First-principles data

With PBEsol, we obtain for Sn substituting for Ge in Mg2GeO4 in Fd-3m (1 in 8) a substitution energy E_sub of 0.7 eV.

Calculations on an In dopant on an Al site in MnAl12 in Im-3 (sublattice concentration 1/24) with PBEsol yield a substitution energy E_sub of 0.6 eV.

With PBEsol, we obtain for Al substituting for Ge in MgLa2GeO6 in R-3 (1 in 4) a substitution energy E_sub of -1.2 eV.

With PET-OMAD-S (machine-learned potential), we obtain for Al substituting for Ge in YGe in Pnma (1 in 16) a substitution energy E_sub of 0.9 eV.

With PET-OMat-S (machine-learned potential), we obtain for Zn substituting for Ga in NbRhCoGa in F-43m (1 in 8) a substitution energy E_sub of 0.3 eV.

With r2SCAN+SOC, we obtain for Ta substituting for Nb in Zr3NbC2N2 in R-3m (1 in 4) (remark: doubtful: it includes the strain energy of another functional's geometry) a substitution energy E_sub of -0.1 eV.

Calculations on a K dopant on a Rb site in RbCu2VS4 in Ama2 (sublattice concentration 1/4) with mBEEF (remark: doubtful: it includes the strain energy of another functional's geometry) yield a substitution energy E_sub of 0.2 eV.

Calculations on a Li dopant on a Mg site in RbNaMg2Bi2 in P4mm (sublattice concentration 1/8) with r2SCAN yield a substitution energy E_sub of 0.3 eV.

Calculations on a Nb dopant on a Mo site (next to 4 Mo, 2 Ta and 2 W) in ordered TaW1.5Mo1.5 in Pmm2 (sublattice concentration 1/12) with PET-MAD-S 1.6 (machine-learned potential) yield a substitution energy E_sub of 0.0 eV.

With r2SCAN, we obtain for a Te dopant on a S site in Hf2S in P63/mmc (sublattice concentration 1/8) a substitution energy E_sub of 2.9 eV.

Calculations on Ti substituting for Sc in a sheet of ScPS4 (1 in 6) with r2SCAN yield a substitution energy E_sub of 1.8 eV.

Calculations on a Co dopant on a Ni site (6-fold site) in La3Ni7Cu2 in C2/m (sublattice concentration 1/21) with PBEsol yield a substitution energy E_sub of 0.5 eV.

With LDA, we obtain for a Co dopant on a Cr site in Mo3Cr in Pm-3n (sublattice concentration 1/8) (remark: doubtful: it includes the strain energy of another functional's geometry) a substitution energy E_sub of -0.2 eV.

Calculations on a Cl dopant on a S site (site 3 of 3) in Ca6S5 in C2/m (sublattice concentration 1/15) with MACE-MPA-0 (machine-learned potential) yield a substitution energy E_sub of 0.9 eV.

Calculations on a Pb dopant on an Al site (next to 4 Pt) in Pt2CuAl3 in P-4m2 (sublattice concentration 1/12) with MACE-MPA-0 (machine-learned potential) yield a substitution energy E_sub of 1.9 eV.

Calculations on P substituting for Se (site 2 of 2) in ZnIn2S2Se2 in P1 (1 in 10) with PBEsol yield a substitution energy E_sub of 1.9 eV.